First-principles data

* Pr2MgSn4 (space group Pnma): GGA-PBEsol ρ$_{calc}$ 6.92 g/cm3, Fermi-level density of states 0.35 per eV per atom
* orthorhombic BiMnGaO$_5$ (space group Pbam, orthorhombic): r²SCAN+U ρ$_{calc}$ 7.45 g/cm3, energy relative to the most stable decomposition products -6 meV atom⁻¹
* orthorhombic IrTe$_3$ (space group Pnnm, orthorhombic): r²SCAN+rVV10 ρ$_{calc}$ 9.24 g/cm3, energy relative to the most stable decomposition products -11 meV atom⁻¹, cohesive energy (E$_{coh}$) 4.06 eV/atom [measured: IrTe3 (phase not stated): density 9.5 g/cm³ (298 K)]
* tetragonal MoC (molybdenum monocarbide) (space group I4$_1$md, tetragonal): r²SCAN ρ$_{calc}$ 8.67 g/cm3, energy relative to the most stable decomposition products 22 meV atom⁻¹, cohesive energy (E$_{coh}$) 6.76 eV/atom, Fermi-level density of states 0.14 per eV per atom [measured: MoC (hexagonal): density 9.06 g/cm³]
* orthorhombic Si$_4$TeS$_2$ (space group Pmn2$_1$, orthorhombic): r²SCAN+rVV10 ρ$_{calc}$ 3.05 g/cm3, energy relative to the most stable decomposition products 103 meV atom⁻¹, cohesive energy (E$_{coh}$) 4.23 eV/atom
* orthorhombic ZnAlNOF$_6$ (space group Pnma, orthorhombic): r²SCAN ρ$_{calc}$ 3.23 g/cm3, energy relative to the most stable decomposition products -9 meV atom⁻¹, cohesive energy (E$_{coh}$) 4.27 eV/atom
* monoclinic FeSn$_2$SbO$_8$ (space group P2, monoclinic): r²SCAN+U ρ$_{calc}$ 6.60 g/cm3, energy relative to the most stable decomposition products 18 meV atom⁻¹
* trigonal Ge$_6$W$_8$Mo$_3$As$_6$Te$_5$Se$_2$S$_{15}$ (space group P3, trigonal): r²SCAN+rVV10 ρ$_{calc}$ 6.65 g/cm3, energy relative to the most stable decomposition products 35 meV atom⁻¹, cohesive energy (E$_{coh}$) 4.79 eV/atom
* monoclinic PbTi$_2$SnW$_2$O$_{12}$ (space group C2, monoclinic): r²SCAN ρ$_{calc}$ 7.34 g/cm3
* LiPtAsO5 (space group P-1): r²SCAN ρ$_{calc}$ 6.69 g/cm3, energy relative to the most stable decomposition products 50 meV atom⁻¹, cohesive energy (E$_{coh}$) 4.30 eV/atom
* trigonal Ni$_3$GeSi$_5$ (space group P3m1, trigonal): r²SCAN ρ$_{calc}$ 5.36 g/cm3, energy relative to the most stable decomposition products 45 meV atom⁻¹, cohesive energy (E$_{coh}$) 4.86 eV/atom, Fermi-level density of states 0.26 per eV per atom
* rhombohedral Li$_2$HfNbIrPtGa$_2$ (space group R3m, rhombohedral): r²SCAN ρ$_{calc}$ 11.32 g/cm3, energy relative to the most stable decomposition products 7 meV atom⁻¹, cohesive energy (E$_{coh}$) 5.08 eV/atom
* ternary skutterudite Ge3Ir2Se3 (space group R-3): r²SCAN+rVV10 ρ$_{calc}$ 8.82 g/cm3, energy relative to the most stable decomposition products -76 meV atom⁻¹, cohesive energy (E$_{coh}$) 4.95 eV/atom [measured: IrGe1.5Se1.5 (alloy, skutterudite-type, ordered anions, R-3): density 8.89 g/cm³ (298 K, X-ray density)]
* tetragonal Sc$_2$Ir$_5$InB$_2$ (space group P4/mbm, tetragonal): r²SCAN ρ$_{calc}$ 14.04 g/cm3, energy relative to the most stable decomposition products -27 meV atom⁻¹, cohesive energy (E$_{coh}$) 6.66 eV/atom, Fermi-level density of states 0.14 per eV per atom
* monoclinic Ge$_5$P$_{12}$Se$_5$ (space group Pm, monoclinic): r²SCAN+rVV10 ρ$_{calc}$ 3.83 g/cm3, energy relative to the most stable decomposition products 40 meV atom⁻¹, cohesive energy (E$_{coh}$) 3.55 eV/atom
* triclinic Na$_3$Li$_2$BaNbNiAs$_4$ (space group P1, triclinic): r²SCAN ρ$_{calc}$ 4.25 g/cm3, energy relative to the most stable decomposition products 35 meV atom⁻¹, cohesive energy (E$_{coh}$) 3.33 eV/atom
* orthorhombic InAsS$_3$ (space group Pnma, orthorhombic): r²SCAN+rVV10 ρ$_{calc}$ 4.12 g/cm3, energy relative to the most stable decomposition products 42 meV atom⁻¹, cohesive energy (E$_{coh}$) 3.40 eV/atom
* cubic Cu$_{16}$O$_7$ (space group I$\bar{4}$3m, cubic): r²SCAN ρ$_{calc}$ 6.54 g/cm3, energy relative to the most stable decomposition products 50 meV atom⁻¹, cohesive energy (E$_{coh}$) 3.99 eV/atom
* LuBeAsTe (space group P3m1): r²SCAN ρ$_{calc}$ 7.10 g/cm3, energy relative to the most stable decomposition products 137 meV atom⁻¹, cohesive energy (E$_{coh}$) 4.26 eV/atom
* cubic Nb$_2$Ni$_3$RhZn$_2$ (space group Pn$\bar{3}$m, cubic): r²SCAN ρ$_{calc}$ 9.18 g/cm3, energy relative to the most stable decomposition products 75 meV atom⁻¹, cohesive energy (E$_{coh}$) 4.67 eV/atom, Fermi-level density of states 0.84 per eV per atom
* monoclinic ErCl$_3$ (erbium chloride) (space group C2/m, monoclinic): r²SCAN+rVV10 ρ$_{calc}$ 3.57 g/cm3, energy relative to the most stable decomposition products 30 meV atom⁻¹ [measured: ErCl3 (monoclinic, C2/m): density 3.77 g/cm³ (298 K, X-ray density)]
* In8PbSn2 (space group I4/mmm): GGA-PBEsol ρ$_{calc}$ 7.84 g/cm3, energy relative to the most stable decomposition products 7 meV atom⁻¹, Fermi-level density of states 0.40 per eV per atom
* rhombohedral Sc$_2$AsTe (space group R$\bar{3}$m, rhombohedral): r²SCAN ρ$_{calc}$ 5.29 g/cm3, energy relative to the most stable decomposition products 40 meV atom⁻¹, Fermi-level density of states 0.47 per eV per atom
* tetragonal HfTaSi$_2$AsSe (space group P4mm, tetragonal): GGA-PBEsol ρ$_{calc}$ 9.44 g/cm3, energy relative to the most stable decomposition products 49 meV atom⁻¹, Fermi-level density of states 0.26 per eV per atom
* orthorhombic Sn$_7$Ir$_3$O$_{20}$ (space group Cmmm, orthorhombic): r²SCAN ρ$_{calc}$ 8.15 g/cm3, energy relative to the most stable decomposition products 59 meV atom⁻¹, cohesive energy (E$_{coh}$) 4.90 eV/atom
* orthorhombic KSi$_3$As$_3$ (space group Pmn2$_1$, orthorhombic): r²SCAN+rVV10 ρ$_{calc}$ 3.26 g/cm3, energy relative to the most stable decomposition products 31 meV atom⁻¹, cohesive energy (E$_{coh}$) 3.80 eV/atom
* orthorhombic NaCoO$_2$ (sodium cobalt oxide) (space group Pna2$_1$, orthorhombic): r²SCAN+U ρ$_{calc}$ 3.76 g/cm3, energy relative to the most stable decomposition products 128 meV atom⁻¹
* rock-salt MgS (space group Fm-3m): r²SCAN+rVV10 ρ$_{calc}$ 2.68 g/cm3, energy relative to the most stable decomposition products -846 meV atom⁻¹, cohesive energy (E$_{coh}$) 4.15 eV/atom [measured: density 2.68 g/cm³ (pycnometry), cohesive energy 4 eV per atom (from formation heats)]
* trigonal BiMg$_2$AlTe$_2$ (space group P3m1, trigonal): r²SCAN+rVV10 ρ$_{calc}$ 4.55 g/cm3, energy relative to the most stable decomposition products 40 meV atom⁻¹, cohesive energy (E$_{coh}$) 3.13 eV/atom
* YAgTe2 (space group P3m1): r²SCAN+rVV10 ρ$_{calc}$ 5.99 g/cm3, energy relative to the most stable decomposition products 31 meV atom⁻¹, cohesive energy (E$_{coh}$) 4.18 eV/atom [measured: density 6.6 g/cm³ (trigonal, CuScS2 type, X-ray)]
* monoclinic Dy$_3$MgThS$_7$ (space group Cm, monoclinic): GGA-PBEsol ρ$_{calc}$ 6.21 g/cm3, Fermi-level density of states 0.17 per eV per atom
* SrCdO2 (space group Pnma): r²SCAN ρ$_{calc}$ 6.37 g/cm3, energy relative to the most stable decomposition products -7 meV atom⁻¹, cohesive energy (E$_{coh}$) 4.26 eV/atom